Calculated properties

* CdTe (F4̄3m), under [111] uniaxial compressive stress: r2SCAN d(Cd–Te) of the most stretched bond at compressive strain εc = 0% 2.838 Å, d(Cd–Te) of the most stretched bond at compressive strain εc = 0.8% 2.836 Å, d(Cd–Te) of the most stretched bond at compressive strain εc = 2% 2.834 Å, d(Cd–Te) of the most stretched bond at compressive strain εc = 4% 2.830 Å, d(Cd–Te) of the most stretched bond at compressive strain εc = 6% 2.828 Å, d(Cd–Te) of the most stretched bond at compressive strain εc = 8% 2.827 Å